First-principles data

- amorphous InGaZnO4, Ga atom (with a share of the trapped electrons; neighbours O at 1.88, 1.93 and 1.97 Å; nearest metal Ga at 3.12 Å; 1.76 Å from the defect) at an O vacancy (charge 0; the missing O was bonded to 1 In and 3 Ga; nearest metals Ga at 1.8 Å, Ga at 2.3 Å, Ga at 2.3 Å, In at 2.4 Å and Ga at 3.6 Å): r²SCAN (remark: a learned potential made the glass; it may ionize in a larger cell) excess s-electron population in the atomic sphere over that of the same atom in the absence of the defect 0.14
- Co (P63/mmc), randomly placed P atoms on Co sites, 12.0 per 100 lattice sites, begun with parallel moments, atoms at rest, averaged over directions, two spin channels in parallel: LDA + Kubo-Greenwood on PBEsol geometries (remark: not checked against measurements; spin mixing could raise it) ρ0 70.9 μΩ-cm, concentration-normalised residual resistivity of the defects 5.9 μΩ cm per % of sites
- electron ionization of gaseous Mo(CO)3(PH3) with neutral loss of Mo(CO)2(PH3) to leave CO⁺ and 2 free electrons: r²SCAN-D4//ωB97X-D3(BJ) (remark: not checked against measurements) 0 K thermochemical limit for the reaction 15.99 eV
- Mg4Rh7As6 (Im-3m), r2SCAN-optimized geometry: LAK + Boltzmann transport with a constant mean free path (remark: the same calculation in r2SCAN missed its lab check) low-field Hall coefficient R0 at T = 295 K 4.64 ×10⁻¹⁰ m³/C
- ZrO2:(Mg,W) in the polar Pca2₁ phase, on 3.12% and 3.12% of cation sites respectively, zero pressure, one Zr30MgWO64 SQS: HSE (remark: not checked against measurements) calculated bandgap (counting any defect levels) 4.1 eV
- loss of one F atom from adsorbed Al(CH3)2ClF to the Al/Rh-terminated RhAl(110) surface, leaving Al(CH3)2Cl* and F*: r²SCAN+rVV10//rev-vdW-DF2 (remark: this method puts whole depositions too far uphill) energy change of the surface reaction, each species adsorbed on its own 0.44 eV
- first-order saddle point on the gas-phase protolysis pathway from NbF5 + HI to NbF4I + HF, reaction path with 2S+1 = 1: ωB97X-D3(BJ) d(H–F) of the forming bond 1.26 Å, BO_Mayer(H–F) of the forming bond 0.32
- TiSi2 (Fddd), Ag migration by the vacancy mechanism, on Si's site, paired with a vacancy of Si, axes a < b < c: r²SCAN QB(Ag, TS) from Bader charge analysis -0.58 e, Ag magnetic moment at the saddle point 0.0 μ_B, relaxation volume at the saddle point 10.2 Å³, closest Ag-Si contact in the saddle-point configuration 2.56 Å, closest Ag-Ti contact in the saddle-point configuration 2.66 Å